- OH-terminated α-Al2O3(1-102) with 4.1 terminal OH nm⁻² and 4.1 bridging OH nm⁻², band of the bend of OH bonded to three Al (the 3rd highest in wavenumber of 4 such; one mode per cell) at the reacting site after the step O-H* + HfCl4 → O-HfCl3* + HCl, slab model with a cell area of 1.2 nm²: r2SCAN+rVV10 (remark: not checked against measurements; the product may have lower forms) IR band intensity per simulation cell (electric field along the surface normal) 0.9 km/mol